Calculated properties

| Compound | Symmetry | System | Method | Remark | Result |
|---|---|---|---|---|---|
| cristobalite-like GeSe2 | I-42d | Si_Se defect | r2SCAN+rVV10 | - | on-site magnetic moment of Si in the -1 charge state, integrated over the PAW sphere 0.02 μ_B |
| zinc-blende BN | - | Si_N defect | DFT (r2SCAN) | the spin is unsure; this charge state isn't settled | on-site magnetic moment of Si in the +1 charge state, integrated over the PAW sphere 0.39 μ_B |